formula & symmetry & case & functional & remark & result & observed \\
\hline
Ge3Sn3N8 & P-6 & - & PET-OMat-S (machine-learned potential) & - & VRH shear modulus G 49.39 GPa; Hill Young's modulus E$_{H}$ 125.8 GPa; c$_{11}$ 148.9 GPa; c$_{12}$ 67.40 GPa; c$_{13}$ 36.36 GPa; c$_{33}$ 266.1 GPa & - \\
rhombohedral InAlC$_{3}$N$_{6}$ & R3c & - & MACE-MPA-0 (machine-learned potential) & - & VRH shear modulus G 43.05 GPa; Hill Young's modulus E$_{H}$ 113.2 GPa; c$_{11}$ 140.0 GPa; c$_{12}$ 61.71 GPa; c$_{13}$ 55.89 GPa; c$_{33}$ 353.2 GPa & - \\
tetragonal Sr$_{2}$PH & P4/mmm & - & PET-MAD-S 1.6 (machine-learned potential) & - & VRH shear modulus G 27.86 GPa; Hill Young's modulus E$_{H}$ 68.42 GPa; c$_{11}$ 90.77 GPa; c$_{12}$ 30.17 GPa; c$_{13}$ 8.55 GPa; c$_{33}$ 101.4 GPa & - \\
trigonal ZnHgSSe & P3m1 & - & Stillinger-Weber (force field) & - & VRH shear modulus G 27.24 GPa; Hill Young's modulus E$_{H}$ 72.17 GPa; c$_{11}$ 109.7 GPa; c$_{12}$ 52.36 GPa; c$_{13}$ 46.51 GPa; c$_{33}$ 108.4 GPa & - \\
tetragonal Ga$_{2}$AlP$_{2}$As & I$\bar{4}$m2 & - & PET-OMAD-S (machine-learned potential) & - & VRH shear modulus G 42.24 GPa; Hill Young's modulus E$_{H}$ 106.7 GPa; c$_{11}$ 139.6 GPa; c$_{12}$ 29.60 GPa; c$_{13}$ 55.99 GPa; c$_{33}$ 111.3 GPa & - \\
rhombohedral Cr$_{3}$TiO$_{6}$ & R3 & - & MACE-MPA-0 (machine-learned potential) & - & VRH shear modulus G 61.62 GPa; Hill Young's modulus E$_{H}$ 163.2 GPa; c$_{11}$ 251.2 GPa; c$_{12}$ 130.2 GPa; c$_{13}$ 104.5 GPa; c$_{33}$ 221.6 GPa & - \\
wurtzite InSb & - & - & PBE & doubtful & VRH shear modulus G 17.94 GPa; Hill Young's modulus E$_{H}$ 46.27 GPa; c$_{11}$ 61.99 GPa; c$_{12}$ 28.81 GPa; c$_{13}$ 18.28 GPa; c$_{33}$ 75.36 GPa & InSb (F-43m): shear modulus = 23 GPa (isotropic average); InSb (zincblende, F-43m): Young's modulus = 61.9 GPa (isotropic polycrystal average) \\
monoclinic Nb$_{5}$TaAs$_{3}$P$_{3}$ & Cm & - & PET-OMat-S (machine-learned potential) & - & VRH shear modulus G 97.42 GPa; Hill Young's modulus E$_{H}$ 246.6 GPa; Hill-averaged Poisson ratio 0.266; aggregate compressional wave velocity V$_{P}$ 6.236 km/s; polycrystalline shear wave velocity 3.522 km/s; Debye temperature from elastic constants 453.8 K & - \\
monoclinic Sn$_{2}$In$_{2}$Cu & C2/c & - & SevenNet-l3i5 (machine-learned potential) & - & VRH shear modulus G 8.03 GPa; Hill Young's modulus E$_{H}$ 22.85 GPa; Hill-averaged Poisson ratio 0.422; aggregate compressional wave velocity V$_{P}$ 2.873 km/s; polycrystalline shear wave velocity 1.053 km/s; Debye temperature from elastic constants 122.9 K & - \\
trigonal Al$_{2}$LuYO$_{6}$ & P$\bar{3}$m1 & - & MACE-MPA-0 (machine-learned potential) & - & VRH shear modulus G 84.76 GPa; Hill Young's modulus E$_{H}$ 218.4 GPa; c$_{11}$ 241.6 GPa; c$_{12}$ 115.8 GPa; c$_{13}$ 142.2 GPa; c$_{33}$ 273.9 GPa & - \\
orthorhombic Ni$_{4}$Pt$_{2}$FeCr & Pmmm & - & PET-OMat-S (machine-learned potential) & - & VRH shear modulus G 94.54 GPa; Hill Young's modulus E$_{H}$ 236.9 GPa; Hill-averaged Poisson ratio 0.253; aggregate compressional wave velocity V$_{P}$ 4.835 km/s; polycrystalline shear wave velocity 2.781 km/s; Debye temperature from elastic constants 396.8 K & - \\
cubic BaCl$_{2}$ & - & - & PET-MAD-S 1.6 (machine-learned potential) & - & VRH shear modulus G 12.47 GPa; Hill Young's modulus E$_{H}$ 33.00 GPa; c$_{11}$ 52.79 GPa; c$_{12}$ 20.29 GPa; c$_{44}$ 10.44 GPa; Hill-averaged Poisson ratio 0.323 & - \\
zinc-blende SiGe & F-43m & - & Tersoff (force field) & - & VRH shear modulus G 56.96 GPa; Hill Young's modulus E$_{H}$ 140.1 GPa; E − E(Imm2) 1.27 meV atom⁻¹; Hill-averaged Poisson ratio 0.230; calculated Vickers hardness (empirical relation) 8.601 GPa; aggregate compressional wave velocity V$_{P}$ 6.424 km/s & - \\
cubic SrZrO3 & Pm-3m & - & LDA & - & VRH shear modulus G 101.9 GPa; Hill Young's modulus E$_{H}$ 256.5 GPa; c$_{11}$ 376.8 GPa; c$_{12}$ 77.03 GPa; c$_{44}$ 78.38 GPa & SrZrO3 (perovskite, Pnma): Young's modulus = 170 GPa \\
tetragonal Zn$_{2}$SSe & P4/mmm & - & PET-OMAD-S (machine-learned potential) & - & VRH shear modulus G 42.79 GPa; Hill Young's modulus E$_{H}$ 110.1 GPa; c$_{11}$ 141.9 GPa; c$_{12}$ 58.92 GPa; c$_{13}$ 55.85 GPa; c$_{33}$ 147.4 GPa & - \\
GeSi5 & P3m1 & - & GFN1-xTB (tight binding) & - & VRH shear modulus G 44.38 GPa; Hill Young's modulus E$_{H}$ 113.0 GPa; c$_{11}$ 149.2 GPa; c$_{12}$ 53.87 GPa; c$_{13}$ 46.14 GPa; c$_{33}$ 156.5 GPa & - \\
monoclinic Hf$_{3}$Si$_{3}$N$_{8}$ & Pm & - & PET-MAD-S 1.6 (machine-learned potential) & - & VRH shear modulus G 32.62 GPa; Hill Young's modulus E$_{H}$ 91.96 GPa; Hill-averaged Poisson ratio 0.410; aggregate compressional wave velocity V$_{P}$ 5.732 km/s; polycrystalline shear wave velocity 2.242 km/s; Debye temperature from elastic constants 318.7 K & - \\
Hg4ZnS2Te3 & R3m & - & Stillinger-Weber (force field) & - & VRH shear modulus G 16.70 GPa; Hill Young's modulus E$_{H}$ 45.13 GPa; c$_{11}$ 71.80 GPa; c$_{12}$ 39.07 GPa; c$_{13}$ 38.22 GPa; c$_{33}$ 81.66 GPa & - \\
YIr5 & P6/mmm & - & MACE-MPA-0 (machine-learned potential) & - & VRH shear modulus G 84.23 GPa; Hill Young's modulus E$_{H}$ 226.1 GPa; c$_{11}$ 329.0 GPa; c$_{12}$ 193.6 GPa; c$_{13}$ 164.9 GPa; c$_{33}$ 460.8 GPa & - \\
orthorhombic AlSc$_{3}$N$_{4}$ & Pmmm & - & r2SCAN+rVV10 & - & VRH shear modulus G 170.3 GPa; Hill Young's modulus E$_{H}$ 408.2 GPa; Hill-averaged Poisson ratio 0.198; aggregate compressional wave velocity V$_{P}$ 10.31 km/s; polycrystalline shear wave velocity 6.324 km/s & - \\
triclinic VNb$_{2}$ScB$_{4}$ & P1 & P1-ordered, unlike-pair fraction 59% & SevenNet-0 (machine-learned potential) & - & VRH shear modulus G 79.01 GPa; Hill Young's modulus E$_{H}$ 209.9 GPa; maximum zone-centre vibrational frequency of the computational cell 675.5 1/cm; energy relative to the Amm2 ordering -0.293 meV atom⁻¹; Hill-averaged Poisson ratio 0.328; aggregate compressional wave velocity V$_{P}$ 7.195 km/s & - \\
GaAlSb2 & P3m1 & - & PBE & - & VRH shear modulus G 28.00 GPa; Hill Young's modulus E$_{H}$ 70.00 GPa; c$_{11}$ 88.26 GPa; c$_{12}$ 29.65 GPa; c$_{13}$ 20.62 GPa; c$_{33}$ 101.9 GPa & - \\
cubic CsF & F$\bar{4}$3m & - & LDA & - & VRH shear modulus G 1.50 GPa; Hill Young's modulus E$_{H}$ 4.40 GPa; energy relative to the rock-salt phase 109.0 meV atom⁻¹; Hill-averaged Poisson ratio 0.466; aggregate compressional wave velocity V$_{P}$ 2.459 km/s & CsF (NaCl structure, Fm-3m): shear modulus = 9.61 GPa (polycrystal, 298 K, Voigt-Reuss-Hill average of single-crystal constants, from single-crystal elastic constants), Young's modulus = 25.41 GPa (polycrystal, 298 K, Voigt-Reuss-Hill average of single-crystal constants, from single-crystal elastic constants), Poisson's ratio = 0.323 (polycrystal, 298 K, Voigt-Reuss-Hill average of single-crystal constants, from single-crystal elastic constants) \\
orthorhombic AuCoSi$_{2}$ & Pmn2$_{1}$ & - & MACE-MPA-0 (machine-learned potential) & - & VRH shear modulus G 44.71 GPa; Hill Young's modulus E$_{H}$ 122.5 GPa; Hill-averaged Poisson ratio 0.370; aggregate compressional wave velocity V$_{P}$ 4.852 km/s; polycrystalline shear wave velocity 2.203 km/s; Debye temperature from elastic constants 306.4 K & - \\
monoclinic SnGe$_{6}$Si$_{3}$ & Cm & - & MACE-MPA-0 (machine-learned potential) & - & VRH shear modulus G 36.52 GPa; Hill Young's modulus E$_{H}$ 93.46 GPa & - \\
Zn2HfSnO6 & No. 14 & - & MACE-MPA-0 (machine-learned potential) & - & VRH shear modulus G 83.07 GPa; Hill Young's modulus E$_{H}$ 215.5 GPa; Hill-averaged Poisson ratio 0.297; aggregate compressional wave velocity V$_{P}$ 6.168 km/s; polycrystalline shear wave velocity 3.314 km/s; Debye temperature from elastic constants 488.0 K & - \\
rhombohedral VNbTi$_{2}$N$_{4}$ & R3m & - & MACE-MPA-0 (machine-learned potential) & - & VRH shear modulus G 124.0 GPa; Hill Young's modulus E$_{H}$ 320.0 GPa; c$_{11}$ 411.7 GPa; c$_{12}$ 153.5 GPa; c$_{13}$ 199.6 GPa; c$_{33}$ 355.0 GPa & - \\
Cs3TaNb2O9 & No. 99 & - & MACE-MPA-0+D3(BJ) (machine-learned potential) & - & VRH shear modulus G 18.41 GPa; Hill Young's modulus E$_{H}$ 50.31 GPa; Hill-averaged Poisson ratio 0.367 & - \\
rhombohedral AlTiBi$_{2}$O$_{6}$ & R3 & - & SevenNet-l3i5 (machine-learned potential) & - & VRH shear modulus G 41.46 GPa; Hill Young's modulus E$_{H}$ 109.6 GPa; c$_{11}$ 180.8 GPa; c$_{12}$ 100.6 GPa; c$_{13}$ 61.46 GPa; c$_{33}$ 135.8 GPa & - \\
hexagonal MoW$_{4}$N$_{5}$ & P$\bar{6}$m2 & - & PET-OMAD-S (machine-learned potential) & - & VRH shear modulus G 116.5 GPa; Hill Young's modulus E$_{H}$ 314.9 GPa; c$_{11}$ 536.2 GPa; c$_{12}$ 212.7 GPa; c$_{13}$ 280.7 GPa; c$_{33}$ 564.8 GPa & - \\
monoclinic Zn$_{3}$CdSe$_{2}$Te$_{2}$ & Pm & - & Stillinger-Weber (force field) & - & VRH shear modulus G 28.52 GPa; Hill Young's modulus E$_{H}$ 74.45 GPa & - \\
tetragonal NiCo$_{5}$Fe$_{2}$ & P4/mmm & - & PET-OMat-S (machine-learned potential) & - & VRH shear modulus G 59.33 GPa; Hill Young's modulus E$_{H}$ 158.9 GPa; c$_{11}$ 295.4 GPa; c$_{12}$ 66.59 GPa; c$_{13}$ 134.8 GPa; c$_{33}$ 220.7 GPa & - \\